First-principles data

PBEsol gives antipolar orthorhombic (Pbca) Hf₀.₅Zr₀.₅O₂ doped with 6.25 cat.% Y, charge-compensated by oxygen vacancies on 1.56% of the O sites (Hf₁₅Zr₁₅Y₂O₆₃ SQS supercell, one configuration, matched to the polar phase's (001) plane at +3% biaxial strain, own lowest-energy orientation) (remark: not checked against measurements) an energy above the polar Pca2_1 film of -24.5 meV per formula unit. r2SCAN+rVV10 gives monoclinic (P21/c) HfO2 with Ti on 6.25% of the cation sites (clamped to the polar phase's (111) plane at -1% biaxial strain, in its own lowest orientation, one quasi-random Hf30Ti2O64 cell) (remark: not checked against measurements; the monoclinic phase is strongly distorted) an energy above the polar Pca2_1 film of 16.6 meV per formula unit. LDA gives magnesium-doped ZrO₂, monoclinic P21/c polymorph, 3.12% cation-site substitution, 1.56% of O sites vacant as compensation (Zr₃₁MgO₆₃ SQS supercell, one configuration, matched to the polar phase's (001) plane at 0% biaxial strain, own lowest-energy orientation) (remark: not checked against measurements) an energy above the polar Pca2_1 film of -32.7 meV per formula unit. r2SCAN+rVV10 gives polar o-ZrO₂ with 3.12% of the cations replaced by Ca and 1.56% of the O sites left vacant as compensation (Zr₃₁CaO₆₃ SQS supercell, one configuration, matched to the polar phase's (111) plane at -2% biaxial strain, own lowest-energy orientation) (remark: not checked against measurements) an energy above the polar Pca2_1 film of 0.0 meV per formula unit. LDA gives antipolar orthorhombic (Pbca) Hf₀.₅Zr₀.₅O₂ doped with 6.25 cat.% Gd, charge-compensated by oxygen vacancies on 1.56% of the O sites (Hf₁₅Zr₁₅Gd₂O₆₃ SQS supercell, one configuration, matched to the polar phase's (111) plane at +3% biaxial strain, own lowest-energy orientation) (remark: not checked against measurements) an energy above the polar Pca2_1 film of -13.0 meV per formula unit. RPA@r2SCAN on r2SCAN+rVV10 geometries gives tetragonal P42/nmc ZrO₂ (in-plane cell vectors of the polar phase's (001) plane scaled by 0% biaxial strain, own orientation of lowest energy) (remark: the same calculation in r2SCAN+rVV10 missed its lab check) an energy above the polar Pca2_1 film of 35.2 meV per formula unit. r2SCAN predicts that non-polar orthorhombic (Pbcn) HfO2 (clamped to the polar phase's (001) plane at -1% biaxial strain, in its own lowest orientation) (remark: not checked against measurements) has an energy above the polar Pca2_1 film of 14.4 meV per formula unit. r2SCAN+rVV10 gives ZrO₂ in the tetragonal P42/nmc phase with 6.25% silicon substitution on the cation sublattice (Zr₃₀Si₂O₆₄ SQS supercell, one configuration, matched to the polar phase's (001) plane at -3% biaxial strain, own lowest-energy orientation) (remark: this method missed its lab check; the tetragonal cell is distorted, and is tetragonal only on average) an energy above the polar Pca2_1 film of -68.9 meV per formula unit. r2SCAN predicts that polar o-HfO₂ with 3.12% of the cations replaced by Ca and 1.56% of the O sites left vacant as compensation (Hf₃₁CaO₆₃ SQS supercell, one configuration, matched to the polar phase's (111) plane at +3% biaxial strain, own lowest-energy orientation) (remark: not checked against measurements) has an energy above the polar Pca2_1 film of 0.0 meV per formula unit. PBEsol predicts that polar o-Hf₀.₅Zr₀.₅O₂ with 6.25% of the cations replaced by Ga and 1.56% of the O sites left vacant as compensation (Hf₁₅Zr₁₅Ga₂O₆₃ SQS supercell, one configuration, matched to the polar phase's (001) plane at -3% biaxial strain, own lowest-energy orientation) (remark: not checked against measurements) has an energy above the polar Pca2_1 film of -56.4 meV per formula unit. PBEsol predicts that polar orthorhombic (Pca21) HfO2 with Ce on 6.25% of the cation sites (clamped to the polar phase's (111) plane at -2% biaxial strain, in its own lowest orientation, one quasi-random Hf30Ce2O64 cell) (remark: not checked against measurements) has an energy above the polar Pca2_1 film of -0.4 meV per formula unit. PBEsol predicts that polar o-HfO₂ with 3.12% of the cations replaced by Sr and 1.56% of the O sites left vacant as compensation (Hf₃₁SrO₆₃ SQS supercell, one configuration, matched to the polar phase's (001) plane at 0% biaxial strain, own lowest-energy orientation) (remark: not checked against measurements) has an energy above the polar Pca2_1 film of 0.0 meV per formula unit. LDA predicts that polar orthorhombic (Pca21) ZrO2 with Y on 6.25% of the cation sites and compensating vacancies on 1.56% of the O sites (clamped to the polar phase's (001) plane at +3% biaxial strain, in its own lowest orientation, one quasi-random Zr30Y2O63 cell) (remark: not checked against measurements) has an energy above the polar Pca2_1 film of -22.3 meV per formula unit. r2SCAN predicts that HfO₂ in the tetragonal P42/nmc phase with 6.25% silicon substitution on the cation sublattice (Hf₃₀Si₂O₆₄ SQS supercell, one configuration, matched to the polar phase's (001) plane at -3% biaxial strain, own lowest-energy orientation) (remark: the same calculation in r2SCAN+rVV10 missed its lab check; the tetragonal cell is distorted, and is tetragonal only on average) has an energy above the polar Pca2_1 film of -42.3 meV per formula unit. LDA predicts that polar orthorhombic (Pca21) Hf0.5Zr0.5O2 with Ca on 3.12% of the cation sites and compensating vacancies on 1.56% of the O sites (clamped to the polar phase's (001) plane at +3% biaxial strain, in its own lowest orientation, one quasi-random Zr16Hf15CaO63 cell) (remark: not checked against measurements) has an energy above the polar Pca2_1 film of -24.3 meV per formula unit. r2SCAN gives antipolar orthorhombic (Pbca) Hf₀.₅Zr₀.₅O₂ doped with 6.25 cat.% La, charge-compensated by oxygen vacancies on 1.56% of the O sites (Hf₁₅Zr₁₅La₂O₆₃ SQS supercell, one configuration, matched to the polar phase's (111) plane at +1% biaxial strain, own lowest-energy orientation) (remark: not checked against measurements) an energy above the polar Pca2_1 film of -6.5 meV per formula unit. r2SCAN+rVV10 predicts that polar o-ZrO₂ with 6.25% of the cations replaced by Sc and 1.56% of the O sites left vacant as compensation (Zr₃₀Sc₂O₆₃ SQS supercell, one configuration, matched to the polar phase's (111) plane at +1% biaxial strain, own lowest-energy orientation) (remark: not checked against measurements) has an energy above the polar Pca2_1 film of 0.0 meV per formula unit. HSE06 on r2SCAN+rVV10 geometries predicts that aluminum-doped tetragonal ZrO₂ (space group P42/nmc) with Al on 6.25% of its cation sites and compensating vacancies on 1.56% of its O sites (Zr₃₀Al₂O₆₃ SQS supercell, one configuration, matched to the polar phase's (001) plane at 0% biaxial strain, own lowest-energy orientation) (remark: the same calculation in r2SCAN+rVV10 missed its lab check) has an energy above the polar Pca2_1 film of 2.8 meV per formula unit. HSE06 on r2SCAN+rVV10 geometries predicts that Hf₀.₅Zr₀.₅O₂ in the tetragonal P42/nmc phase with 6.25% cerium substitution on the cation sublattice (Hf₁₅Zr₁₅Ce₂O₆₄ SQS supercell, one configuration, matched to the polar phase's (001) plane at -2% biaxial strain, own lowest-energy orientation) (remark: the same calculation in r2SCAN+rVV10 missed its lab check) has an energy above the polar Pca2_1 film of 32.5 meV per formula unit. r2SCAN+rVV10 predicts that polar orthorhombic (Pca21) ZrO₂ with Ti on 6.25% of the cation sites (Zr₃₀Ti₂O₆₄ SQS supercell, one configuration, matched to the polar phase's (001) plane at 0% biaxial strain, own lowest-energy orientation) (remark: not checked against measurements) has an energy above the polar Pca2_1 film of 0.0 meV per formula unit. HSE06 on r2SCAN+rVV10 geometries gives antipolar orthorhombic (Pbca) ZrO2 with Sr on 3.12% of the cation sites and compensating vacancies on 1.56% of the O sites (clamped to the polar phase's (001) plane at +3% biaxial strain, in its own lowest orientation, one quasi-random Zr31SrO63 cell) (remark: not checked against measurements) an energy above the polar Pca2_1 film of -18.5 meV per formula unit. r2SCAN gives polar orthorhombic (Pca21) HfO2 with Al on 6.25% of the cation sites and compensating vacancies on 1.56% of the O sites (clamped to the polar phase's (111) plane at 0% biaxial strain, in its own lowest orientation, one quasi-random Hf30Al2O63 cell) (remark: not checked against measurements) an energy above the polar Pca2_1 film of 0.0 meV per formula unit. PBEsol gives scandium-doped Hf₀.₅Zr₀.₅O₂, monoclinic P21/c polymorph, 6.25% cation-site substitution, 1.56% of O sites vacant as compensation (Hf₁₅Zr₁₅Sc₂O₆₃ SQS supercell, one configuration, matched to the polar phase's (111) plane at +2% biaxial strain, own lowest-energy orientation) (remark: not checked against measurements) an energy above the polar Pca2_1 film of -16.1 meV per formula unit. PBEsol gives barium-doped HfO₂, monoclinic P21/c polymorph, 3.12% cation-site substitution, 1.56% of O sites vacant as compensation (Hf₃₁BaO₆₃ SQS supercell, one configuration, matched to the polar phase's (111) plane at 0% biaxial strain, own lowest-energy orientation) (remark: not checked against measurements; the monoclinic phase is strongly distorted) an energy above the polar Pca2_1 film of 43.2 meV per formula unit. HSE06 on r2SCAN+rVV10 geometries predicts that aluminum-doped tetragonal Hf₀.₅Zr₀.₅O₂ (space group P42/nmc) with Al on 6.25% of its cation sites and compensating vacancies on 1.56% of its O sites (Hf₁₅Zr₁₅Al₂O₆₃ SQS supercell, one configuration, matched to the polar phase's (111) plane at +2% biaxial strain, own lowest-energy orientation) (remark: the same calculation in r2SCAN+rVV10 missed its lab check; the tetragonal cell is distorted, and is tetragonal only on average) has an energy above the polar Pca2_1 film of 9.0 meV per formula unit. PBEsol gives Ti:Hf₀.₅Zr₀.₅O₂ in the antipolar Pbca phase, 6.25 cation% Ti (Hf₁₅Zr₁₅Ti₂O₆₄ SQS supercell, one configuration, matched to the polar phase's (001) plane at +1% biaxial strain, own lowest-energy orientation) (remark: not checked against measurements) an energy above the polar Pca2_1 film of -12.0 meV per formula unit. r2SCAN predicts that Hf₀.₅Zr₀.₅O₂, o-phase, Pbca, antipolar (Hf₁₆Zr₁₆O₆₄ SQS supercell, one configuration, matched to the polar phase's (111) plane at +3% biaxial strain, own lowest-energy orientation) (remark: not checked against measurements) has an energy above the polar Pca2_1 film of 8.8 meV per formula unit. LDA gives antipolar orthorhombic (Pbca) ZrO2 with Ce on 6.25% of the cation sites (clamped to the polar phase's (001) plane at +1% biaxial strain, in its own lowest orientation, one quasi-random Zr30Ce2O64 cell) (remark: not checked against measurements) an energy above the polar Pca2_1 film of -11.5 meV per formula unit. r2SCAN+rVV10 gives barium-doped ZrO₂, monoclinic P21/c polymorph, 3.12% cation-site substitution, 1.56% of O sites vacant as compensation (Zr₃₁BaO₆₃ SQS supercell, one configuration, matched to the polar phase's (111) plane at +2% biaxial strain, own lowest-energy orientation) (remark: not checked against measurements) an energy above the polar Pca2_1 film of -8.9 meV per formula unit. r2SCAN+rVV10 predicts that polar o-ZrO₂ with 6.25% of the cations replaced by Gd and 1.56% of the O sites left vacant as compensation (Zr₃₀Gd₂O₆₃ SQS supercell, one configuration, matched to the polar phase's (111) plane at -2% biaxial strain, own lowest-energy orientation) (remark: not checked against measurements; the polar phase is strongly distorted; the best-oriented polar phase is strongly distorted) has an energy above the polar Pca2_1 film of 0.0 meV per formula unit. r2SCAN predicts that scandium-doped HfO₂, monoclinic P21/c polymorph, 6.25% cation-site substitution, 1.56% of O sites vacant as compensation (Hf₃₀Sc₂O₆₃ SQS supercell, one configuration, matched to the polar phase's (001) plane at -3% biaxial strain, own lowest-energy orientation) (remark: not checked against measurements) has an energy above the polar Pca2_1 film of -51.0 meV per formula unit. LDA predicts that the tetragonal P42/nmc phase of HfO₂ with 1.56% of the O sublattice left vacant without charge compensation (Hf₃₂O₆₃ supercell in its lowest-energy orientation, clamped to the 0% biaxially strained (111) plane of the polar phase) (remark: the same calculation in r2SCAN+rVV10 missed its lab check) has an energy above the polar Pca2_1 film of 67.0 meV per formula unit.